DFT results

Within ωB97M-V/C-PCM//B3LYP-D4, the reaction Si(SiH3)2(OH)-SiH3 + HF2⁻ (Si-Si cleavage, aqueous, Si cluster model) (3 additional explicit H₂O, etchant at 1 mol L⁻¹, associative reaction path) (remark: this method missed its lab check) is found to have a Gibbs energy of the reactant complex relative to the separated reactants (25 °C) of 21.3 kJ/mol, a Gibbs energy of the first transition state relative to the separated reactants (Si-F forms, 25 °C) of 52.6 kJ/mol, a Gibbs energy of the first intermediate relative to the separated reactants (adduct, 25 °C) of 41.5 kJ/mol, a Gibbs energy of the second intermediate relative to the separated reactants (with the bond broken and a new group on the center, 25 °C) of 61.2 kJ/mol, a Gibbs energy of the third transition state relative to the separated reactants (2 H transfers, 25 °C) of 67.9 kJ/mol and a Gibbs energy of the product complex relative to the separated reactants (25 °C) of -91.7 kJ/mol.
Within RPBE, ruthenium atom in place of aluminum at the Σ5 [001](210) symmetric tilt grain boundary in L12 Al3Sc (1 solute atom per 1.12 nm²) (remark: not checked against measurements) is found to have a segregation energy from a substitutional site in bulk Al3Sc (negative if bound) (most stable site) of -0.85 eV.
Within ωB97X-D3(BJ), the transition state of the gas-phase ligand exchange WOF4 + BH3 → WH(O)F3 + BH2F (singlet path, step 2 of 2) is found to have a magnitude of the imaginary frequency of 86 cm-1 and a total Hirshfeld charge on the first reactant's atoms of -0.09 e.
Within RPBE, an O₂Si≡Si• centre near the SiO2/Si(110) interface (1.4 Å into the amorphous SiO2 from interface 1, total charge 0, reaction: Si• + H2O → Si-OH + H) (remark: one path at one site in one model; the released atom ends up bonded, not free; an end point may not be fully relaxed; more than one step, with one saddle converged; not checked against measurements) is found to have a reverse barrier of 0.97 eV.
an N dangling bond (backed by three Ga) near the interface of Si3N4 on the polar faces of GaN (0.8 Å into the GaN from interface 2, the N face, (000-1), of GaN against Si3N4, total charge 0, reaction: N• + H2 → N-H + H) was studied in LC-ωPBE (remark: one path at one site in one model; the released atom ends up bonded, not free; not checked against measurements), where its energy of the transition state relative to the neutral dangling bond alone and H2 in the gas equals 0.70 eV and its reaction energy from separated reactants to separated products equals -0.44 eV.
Within r²SCAN + Boltzmann transport, bcc Mo(100) roughened by 0.75 monolayer of its own atoms on random lattice sites (averaged over 2 configurations, surface cell area 159 Å²) (remark: this method missed its lab check; the bare face reconstructs in this cell) is found to have a diffuseness 1 - p of electron scattering (share of drift momentum lost, 0 if specular) of 0.829 and an added resistivity times thickness per surface of a thick film of 10.61 μΩ cm nm.
The recoil ejection of O from the surface of bare rutile SnO2(110) (momentum imparted along the outward normal to the topmost atom, O, held to the surface by 2 O-Sn bonds, 1.29 nm² surface cell at 0 K) was studied in r²SCAN molecular dynamics (remark: not checked against measurements), where its outward kinetic energy left to the O once it has escaped (estimated after a recoil of 6.169 eV) equals 0.26 eV and its outward kinetic energy left to the O once it has escaped (estimated after a recoil of 8.035 eV) equals 2.21 eV.
Within DFT-r2SCAN, a Ga atom (neighbours O at 1.81, 1.88 and 1.93 Å; H at 1.53 Å; nearest metal Zn at 2.77 Å; 1.53 Å from the defect) at an O vacancy holding two H (charge 0; as two H on metals; the missing O was bonded to 2 In and 1 Zn; nearest metals In at 2.0 Å, In at 2.1 Å, Zn at 2.2 Å, Ga at 2.9 Å and Zn at 3.3 Å) in amorphous InGaZnO4 (cooled at 3 K/ps) (remark: such values missed their lab check; a learned potential made the glass) is found to have a quadrupole coupling C_Q of ⁷¹Ga of -32.6 MHz and a field-gradient asymmetry η of 0.78.
interstitial O at the coincidence interface of Al3Sc(111) with two sheets of graphene (solute coverage of one atom per 0.87 nm², surface unit cells matched 3:16, relative rotation 30°, 1.8% and 1.8% strain on graphene) was studied in RPBE+D4 (remark: the same calculation in r2SCAN missed its lab check; an idealized interface, with no sites tried inside the graphene), where its Rice-Wang change in the work of separation per solute atom (negative if embrittling) (solute on the Al3Sc fracture surface) equals -0.01 eV.
Within PBEsol + transition-state theory with r²SCAN vibrations, Al3Lu in Pm-3m (stoichiometric crystal) (remark: the same calculation in r2SCAN missed its lab check on diffusion in compounds; a lower path may exist) is found to have a Arrhenius activation energy at 300 °C of the net-transport (not tracer) diffusivity of Al of 2.20 eV, a log10 of the net-transport (not tracer) diffusivity of Al in cm²/s at 100 °C of -30.0, a log10 of the net-transport (not tracer) diffusivity of Al in cm²/s at 300 °C of -19.6 and a log10 of the net-transport (not tracer) diffusivity of Al in cm²/s at 400 °C of -16.8.
Within optB88-vdW//r²SCAN+rVV10, the reaction Si(nPr)(OMe)3 → Si(nPr)(OMe)2* + OMe* (Si(nPr)(OMe)3 = trimethoxy(propyl)silane) on hydroxylated monoclinic ZrO2(-111) with 4.5 bridging OH nm⁻² (1.33 nm² of surface per supercell) (remark: r2SCAN+rVV10 missed its lab check on barriers; includes a rearrangement of the surface) is found to have an activation barrier (from the adsorbed state) of 0.59 eV.
interstitial O in a stack of monoclinic ZrO2(010) sandwiched between TiN(001) electrodes (distance to the outermost electrode plane 2.1 Å, interface 2, sheet density 9.2×10¹³ cm⁻²) was studied in DFT-PBEsol (remark: one site in one model; the defect moves or rebonds away from this site), where its number of Bader electrons that the electrode gains from the defect equals -0.61 and its Bader charge of the O atom equals -1.31 e.
a wurtzite Al0.67Sc0.33N(0001) film sandwiched between two Pt(111) electrodes under short-circuit boundary conditions (8 cation planes thick, ordered alloy with zigzag chains of the rarer cation, fcc Pt strained to fit the film, abrupt single-domain model, with Mg in place of all the outermost cations at its top interface, polarized away from the top interface) was studied in PBEsol on r²SCAN+rVV10 geometries (remark: the same calculation in HSE06 missed its lab check), where its electron barrier (interface that the polarization points away from) equals 1.78 eV, its electron barrier (interface that the polarization points toward) equals 1.78 eV, its hole barrier (interface that the polarization points away from) equals 1.00 eV and its hole barrier (interface that the polarization points toward) equals 1.00 eV.
Within rev-vdW-DF2, *CH3CH(CH3)NCH2 → *CH3CH(CH3)NCH + *H on CoSi2(111) (Si-terminated) (remark: this method missed its lab check) is found to have an activation barrier from the adsorbed reactant of 0.65 eV and an energy of the transition state relative to the gas-phase reactant of -0.85 eV.
a lone Mo adatom at a square-microfaceted A step on Ru(0001) was studied in r²SCAN+rVV10 (remark: this method missed its lab check on barriers; the slab's magnetism may be an artefact), where its hopping barrier on the upper terrace equals 0.589 eV, its barrier for descending the step by a hop, from its upper edge equals 1.031 eV, its Ehrlich-Schwoebel barrier by a hop (descent saddle less terrace saddle) equals 0.773 eV, its barrier for descending the step by exchange, from its upper edge equals 0.353 eV and its Ehrlich-Schwoebel barrier by exchange (descent saddle less terrace saddle) equals 0.095 eV.
Within PBEsol ΔSCF on r²SCAN+rVV10 geometries, a Cl atom (in BCl2; bonded to B; one of 2 alike) of reacted BCl3 (split into BCl2F (with F from the slab, with no bond to the surface) and Cl (on Si)) on Si(100)-(2×1):F with F–Si–Si–F dimers (surface coverage 0.85 nm⁻²) (remark: not checked against measurements; other products may be lower) is found to have a core-level Cl 2p3/2 binding-energy shift (relative to Cl bonded to B in gaseous BCl3) of -0.83 eV.